With HSE06 (partly with r²SCAN force constants) + T-matrix and Boltzmann transport, we obtain for Sc on C's site in C in Fd-3m (charge +1, no free-carrier scattering, 1e20 defects/cm³) (remark: the same calculation in r2SCAN missed its lab check on dopants that give free carriers; rough, as its electronic state depends on the k-points) a 200 K lattice thermal conductivity of 916 W/(m K), a 400 K lattice thermal conductivity of 454 W/(m K) and a 600 K lattice thermal conductivity of 395 W/(m K).
Calculations on Cd on In's site in zinc-blende InP in F-43m (charge -1, no free-carrier scattering, 1e20 defects/cm³) with r²SCAN + T-matrix and Boltzmann transport (remark: this method missed its lab check on dopants that give free carriers; the defect's scattering is probably a little low) yield a 200 K lattice thermal conductivity of 67.0 W/(m K), a 400 K lattice thermal conductivity of 32.6 W/(m K) and a 600 K lattice thermal conductivity of 20.1 W/(m K).
Calculations on a $\mathrm{Ni_{Mg}}$ center in periclase (magnesium oxide) (neutral, 2 unpaired electrons, 1e20 defects/cm³) with r²SCAN + T-matrix and Boltzmann transport (remark: this method missed its lab check; leaves out scattering by the defect's spin or reorientation) yield a 200 K lattice thermal conductivity of 69.7 W/(m K), a 400 K lattice thermal conductivity of 34.2 W/(m K) and a 600 K lattice thermal conductivity of 22.0 W/(m K).
With HSE06 (partly with r²SCAN force constants) + T-matrix and Boltzmann transport, we obtain for a $\mathrm{Mn_{i}}$ center in 2H-aluminum nitride (charge +1, no free-carrier scattering, 1e20 defects/cm³, averaged over directions) (remark: the same calculation in r2SCAN missed its lab check on dopants that give free carriers; the defect's scattering is probably a little low) a 200 K lattice thermal conductivity of 271 W/(m K), a 400 K lattice thermal conductivity of 138 W/(m K) and a 600 K lattice thermal conductivity of 94.8 W/(m K).
Calculations on a $\mathrm{Au_{Si}}$ center in 4H-silicon carbide (4H polytype, hexagonal (h) Si site, charge -1, 2 unpaired electrons, no free-carrier scattering, 1e20 defects/cm³, averaged over directions) with PBEsol (partly with r²SCAN force constants) + T-matrix and Boltzmann transport (remark: the same calculation in r2SCAN missed its lab check on dopants that give free carriers; the defect's scattering is probably a little low; leaves out scattering by the defect's spin or reorientation; from a small supercell, whose images affect the defect strongly; rough, as its distortion may be an artifact of one k-point; the force constants are rough; sensitive to a small gap between the defect's levels) yield a 200 K lattice thermal conductivity of 119 W/(m K), a 400 K lattice thermal conductivity of 81.0 W/(m K) and a 600 K lattice thermal conductivity of 63.4 W/(m K).
With r²SCAN + T-matrix and Boltzmann transport, we obtain for In on Ge's site in diamond-cubic Ge in Fd-3m (charge -1, no free-carrier scattering, 1e20 defects/cm³) (remark: this method missed its lab check on dopants that give free carriers) a 200 K lattice thermal conductivity of 63.8 W/(m K), a 400 K lattice thermal conductivity of 33.4 W/(m K) and a 600 K lattice thermal conductivity of 22.7 W/(m K).
With HSE06 (partly with r²SCAN force constants) + T-matrix and Boltzmann transport, we obtain for a $\mathrm{Ni_{i}}$ center in c-boron nitride (neutral, 1e20 defects/cm³) (remark: the same calculation in r2SCAN missed its lab check) a 200 K lattice thermal conductivity of 263 W/(m K), a 400 K lattice thermal conductivity of 224 W/(m K) and a 600 K lattice thermal conductivity of 210 W/(m K).
Calculations on a $\mathrm{F_{As}}$ center in cubic indium arsenide in F-43m (neutral, F relaxed off the site, like an interstitial beside a vacancy, 1e20 defects/cm³) with HSE06 (partly with r²SCAN force constants) + T-matrix and Boltzmann transport (remark: the same calculation in r2SCAN missed its lab check; rough, as a distortion around the defect is nearly unstable) yield a 200 K lattice thermal conductivity of 13.6 W/(m K), a 400 K lattice thermal conductivity of 8.34 W/(m K) and a 600 K lattice thermal conductivity of 6.11 W/(m K).
Calculations on a $\mathrm{Cu_{Si}}$ center in diamond cubic silicon in Fd-3m (charge -1, no free-carrier scattering, 1e20 defects/cm³) with r²SCAN + T-matrix and Boltzmann transport (remark: this method missed its lab check on dopants that give free carriers; rough, as its electronic state depends on the k-points; sensitive to a small gap between the defect's levels) yield a 200 K lattice thermal conductivity of 71.6 W/(m K), a 400 K lattice thermal conductivity of 44.2 W/(m K) and a 600 K lattice thermal conductivity of 33.1 W/(m K).
With PBEsol (partly with r²SCAN force constants) + T-matrix and Boltzmann transport, we obtain for interstitial Si in zinc-blende AlAs in F-43m (charge +2, no free-carrier scattering, 1e20 defects/cm³) (remark: the same calculation in r2SCAN missed its lab check on dopants that give free carriers; the defect's scattering is probably a little low) a 200 K lattice thermal conductivity of 37.8 W/(m K), a 400 K lattice thermal conductivity of 22.0 W/(m K) and a 600 K lattice thermal conductivity of 15.9 W/(m K).
Calculations on a $\mathrm{In_{Ga}}$ center in zinc-blende gallium phosphide in F-43m (neutral, 1e20 defects/cm³) with HSE06 (partly with r²SCAN force constants) + T-matrix and Boltzmann transport (remark: the same calculation in r2SCAN missed its lab check) yield a 200 K lattice thermal conductivity of 80.8 W/(m K), a 400 K lattice thermal conductivity of 42.1 W/(m K) and a 600 K lattice thermal conductivity of 29.1 W/(m K).
With PBEsol (partly with r²SCAN force constants) + T-matrix and Boltzmann transport, we obtain for Hf on Ge's site in rutile GeO2 in P42/mnm (neutral, 1e20 defects/cm³, averaged over directions) (remark: the same calculation in r2SCAN missed its lab check) a 200 K lattice thermal conductivity of 48.3 W/(m K), a 400 K lattice thermal conductivity of 24.7 W/(m K) and a 600 K lattice thermal conductivity of 16.7 W/(m K).
With HSE06 (partly with r²SCAN force constants) + T-matrix and Boltzmann transport, we obtain for a $\mathrm{Sn_{Ga}}$ center in corundum-type gallium oxide (charge +1, no free-carrier scattering, 1e20 defects/cm³, averaged over directions) (remark: the same calculation in r2SCAN missed its lab check on dopants that give free carriers; the defect's scattering is probably a little low) a 200 K lattice thermal conductivity of 23.5 W/(m K), a 400 K lattice thermal conductivity of 10.3 W/(m K) and a 600 K lattice thermal conductivity of 6.79 W/(m K).
With HSE06 (partly with r²SCAN force constants) + T-matrix and Boltzmann transport, we obtain for a $\mathrm{As_{O}}$ center in α-alumina (charge -1, no free-carrier scattering, 1e20 defects/cm³, averaged over directions) (remark: the same calculation in r2SCAN missed its lab check on dopants that give free carriers; the defect's scattering is probably a little low) a 200 K lattice thermal conductivity of 36.9 W/(m K), a 400 K lattice thermal conductivity of 18.6 W/(m K) and a 600 K lattice thermal conductivity of 13.2 W/(m K).
Calculations on a $\mathrm{Al_{In}}$ center in wurtzite indium nitride in P6$_3$mc (neutral, 1e20 defects/cm³, averaged over directions) with PBEsol (partly with r²SCAN force constants) + T-matrix and Boltzmann transport (remark: the same calculation in r2SCAN missed its lab check; the host's gap nearly or wholly closes in this functional) yield a 200 K lattice thermal conductivity of 93.2 W/(m K), a 400 K lattice thermal conductivity of 48.0 W/(m K) and a 600 K lattice thermal conductivity of 32.5 W/(m K).
Calculations on boron vacancies in zinc-blende boron phosphide in F-43m (charge -3, no free-carrier scattering, 1e20 defects/cm³) with HSE06 (partly with r²SCAN force constants) + T-matrix and Boltzmann transport (remark: the same calculation in r2SCAN missed its lab check on dopants that give free carriers; from a small supercell, whose images affect the defect strongly; a lower structure may have been missed; this charge state may not be the stable one) yield a 200 K lattice thermal conductivity of 295 W/(m K), a 400 K lattice thermal conductivity of 140 W/(m K) and a 600 K lattice thermal conductivity of 101 W/(m K).